First-principles data

Within vdW-DF3-opt1, Pb3GeSSe3 (#8) (on the lattice of Pb3SnSSe3) is found to have a computed band gap of 0.7 eV.
CuNb2 (#129) was studied in PBEsol, where its computed band gap equals 0.0 eV.
Within HSE06, HfZr2CN2 (I4mm) is found to have a computed band gap of 0.0 eV.
Within HSE06, RhIr2Ta3Zr6 (#65) (+2.25% biaxial strain in the (100) plane) is found to have a computed band gap of 0.0 eV.
ZnCuPt2 (#139) was studied in LDA, where its computed band gap equals 0.0 eV.
Within PBEsol, Ga2Ge2O7 (C2/m) is found to have a computed band gap of 2.5 eV.
Sc2Te3 (#11) was studied in HSE06, where its computed band gap equals 1.0 eV.
Within PBEsol, tetragonal SiS2 (+0.8% biaxial strain in the (100) plane) is found to have a computed band gap of 2.9 eV.
CdLiRbS2 (#119) was studied in DD-RSH-CAM, where its computed band gap equals 3.9 eV.
cristobalite-type BAsO4 (-1.2% biaxial strain in the (110) plane) was studied in RS-DDH, where its computed band gap equals 8.2 eV.
Within HISS, Ag2Pt5Pd (#71) (-0.8% uniaxial strain along [001]) is found to have a computed band gap of 0.0 eV.
Within PBEsol, YBaSe2F (#123) (-3% biaxial strain in the (001) plane, other dimensions held) is found to have a computed band gap of 1.3 eV.
Within DSH, SnHfO4 (#65) is found to have a computed band gap of 5.2 eV.
WReSe3Te (P3m1) was studied in r²SCAN+D3(BJ), where its computed band gap equals 0.0 eV.
Sr2RuH6 (Fm-3m) was studied in RS-DDH, where its computed band gap equals 4.4 eV.
Within HISS, Pd2Zr3Hf (#99) is found to have a computed band gap of 0.0 eV.